Compound & Symmetry & Case & Theory & Result \\
\hline
(10$\bar{1}$4) MgTiN$_{2}$ surface & R$\bar{3}$m, #166 & sites: 1 & the study of adsorption in the RPA (on RPBE's orbitals and r2SCAN+rVV10's structures) & H$_{2}$O adsorption energy E$_{ads}$ calculated within the random-phase approximation (RPA) -0.60 eV \\
(010) MgRu$_{2}$P surface & Cmcm, #63 & sites: 1 & RPA, on RPBE's structures & H$_{2}$O adsorption energy E$_{ads}$ calculated within the random-phase approximation (RPA) -0.72 eV; NH$_{3}$ adsorption energy E$_{ads}$ calculated within the random-phase approximation (RPA) -0.75 eV; random-phase approximation (RPA) relative adsorption energy ΔE$_{ad}$(H$_{2}$O) − ΔE$_{ad}$(NH$_{3}$) 0.03 eV \\
(111) L12 VIr$_{3}$ surface & - & sites: 1 & RPA, on RPBE's structures & H$_{2}$O adsorption energy E$_{ads}$ calculated within the random-phase approximation (RPA) -0.74 eV; NH$_{3}$ adsorption energy E$_{ads}$ calculated within the random-phase approximation (RPA) -1.07 eV; random-phase approximation (RPA) relative adsorption energy ΔE$_{ad}$(H$_{2}$O) − ΔE$_{ad}$(NH$_{3}$) 0.33 eV \\
(010) Y$_{2}$Cu$_{3}$ surface & Cmcm, #63 & sites: 1 & RPA, on RPBE's structures & H$_{2}$O adsorption energy E$_{ads}$ calculated within the random-phase approximation (RPA) -0.83 eV; NH$_{3}$ adsorption energy E$_{ads}$ calculated within the random-phase approximation (RPA) -0.82 eV; random-phase approximation (RPA) relative adsorption energy ΔE$_{ad}$(H$_{2}$O) − ΔE$_{ad}$(NH$_{3}$) -0.02 eV \\